DFT results

Compound, Space group, System, Theory, Remark, Computed band gap [eV], experiment
Mn2Co3Si, Cmmm, -, HISS, -, 0.00, -
Ta4WMn5, P4/mmm, "(101) surface, 11.8 Å film", DFT-HSE06, -, 0.00, -
NiNb5, -, "thin film exposing the (010) face, t_film ≈ 13 Å, surface ∥ parent {110}_cubic, outermost Nb → V", DFT-HSE06, -, 0.00, -
AgK4Cl5, No. 79, -, sX-LDA, -, 4.51, -
YLi3As2, No. 164, -, HSEsol, -, 0.60, -
MoNb3CN2, No. 71, -, MVS, -, 0.00, -
BiInAg, No. 71, "(100) surface plane, 4.2 Å slab", r²SCAN+SOC, -, 0.00, -
Y3Au2Zn, P4/mmm, "(110) surface, 5.0 Å film", r²SCAN+SOC, -, 0.00, -
NpO2F2 (neptunyl fluoride), No. 166, "freestanding sheet, 2-layer stack", HSE06+D3(BJ), -, 3.57, -
Mo2V5, -, "thin film exposing the (100) face, t_film ≈ 9 Å, surface ∥ parent {332}_cubic, outermost V → Ta", DFT-HSE06, -, 0.00, -
Co3PtNi2, -, "(100) film, about 11 Å thick (on the ordered crystal's own axes), with Cu for the outermost Ni", DFT-HSE06, -, 0.00, -
Hf2YCa3As6, No. 12, "(010) surface plane, 11.9 Å slab", HSEsol, -, 0.00, -
Np (neptunium), No. 129, "(100) surface plane, 11.4 Å slab", r²SCAN+SOC, -, 0.00, "bulk Np (β, P4/nmm): band gap = 0 eV (metallic, no gap)"
Pb2RuBiO6, P21/c, "(001) surface, 12.5 Å film", DFT-HSE06, not the ground state, 1.43, -
ZnNiHf2N, No. 129, "(100) surface plane, 11.9 Å slab", HSE12, -, 0.00, -
Zn2PdK2Cl8, No. 12, -, B1WC, -, 3.24, -